Computed values

When a neutral magnesium-site vacancy (site 2 of 2) in magnesium cadmium zinc oxide (Mg₄CdZnO₆) in P2/m, No. 10 (periodic cell with 24 atoms) is calculated with DFT (r2SCAN), the total spin magnetic moment of the cell is 2 μB and the highest spin moment of any atom is 0.403 μB. When a neutral zinc-site vacancy in MgZnGe₂O₆ in Pmc2₁, No. 26 (periodic cell with 40 atoms) is calculated with DFT (PBE), the total spin magnetic moment of the cell is 2 μB and the highest spin moment of any atom is 0.287 μB. When a neutral arsenic-site vacancy (site 3 of 3) in gallium aluminum arsenide (Ga₂AlAs₃) in P4̄m2, No. 115 (periodic cell with 24 atoms) is calculated with DFT (PBEsol) (remark: doubtful), the total spin magnetic moment of the cell is 0.003 μB and the highest spin moment of any atom is 0.000 μB. When a lead substitutional on scandium in rubidium scandium oxide (RbScO₂) in P6₃/mmc, No. 194 (-4.5% (0001) epitaxial strain, dopant fraction 1/8) is calculated with DFT (PBE) (remark: doubtful), the total spin magnetic moment of the cell is 0.125 μB and the highest spin moment of any atom is 0.019 μB. We ran DFT (LDA) on F substituting for O (3-fold site) in Sr2HfSnO6 in C2/m (4.17% F) (remark: doubtful) and found that its total spin magnetic moment of the cell is 0.107 μB and its highest spin moment of any atom is 0.014 μB. When a tin substitutional on phosphorus in MoPO₅ in P4/n, No. 85 (1 in every 4 substituted) is calculated with DFT (PBEsol), the total spin magnetic moment of the cell is 2.999 μB and the highest spin moment of any atom is 0.591 μB. We ran DFT (r2SCAN) on a europium substitutional on lanthanum in La₂O₂Se in P3̄m1, No. 164 (1 in every 12 substituted) and found that its total spin magnetic moment of the cell is 6.005 μB and its highest spin moment of any atom is 6.094 μB. When a neutral yttrium-site vacancy (site 3 of 3) in yttrium gallium aluminum nitride (Y₃GaAlN₅) in Cm, No. 8 (periodic cell with 30 atoms) is calculated with vdW-DF-cx (remark: doubtful: the moment doesn't fit the electron count, so bands are partly filled on this k-mesh), the total spin magnetic moment of the cell is 1.837 μB and the highest spin moment of any atom is 0.383 μB. We ran DFT (PBE) on an iron substitutional on silicon (site 1 of 2) in HfSiO₄ in P2₁, No. 4 (1 in every 4 substituted) and found that its total spin magnetic moment of the cell is 4 μB and its highest spin moment of any atom is 3.095 μB. When an iodine substitutional on selenium (next to 3 Sc) in lead scandium selenide (Pb₂Sc₂Se₅) in P3̄m1, No. 164 (1 in every 20 substituted) is calculated with rev-vdW-DF2 (remark: doubtful), the total spin magnetic moment of the cell is 0.330 μB and the highest spin moment of any atom is 0.013 μB. We ran PBE+D3(BJ) on a phosphorus substitutional on selenium (site 1 of 4) in indium gallium selenide (In₃GaSe₄) in P3m1, No. 156 (1 in every 16 substituted) (remark: doubtful: the moment doesn't fit the electron count, so bands are partly filled on this k-mesh) and found that its total spin magnetic moment of the cell is 0.555 μB and its highest spin moment of any atom is 0.062 μB. When a nitrogen substitutional on oxygen (4-fold site) in monoclinic ZrO₂ in P2₁/c, No. 14 (12.5% N substitution) is calculated with RPBE, the total spin magnetic moment of the cell is 1 μB and the highest spin moment of any atom is 0.570 μB.